First-principles data

orthorhombic La4310 (Cmce), (131) surface by DFT-r2SCAN -> surface energy σ 1.3 J/m^2
HfO2 (P42/nmc), (102) surface by DFT-r2SCAN -> surface energy σ 1.5 J/m^2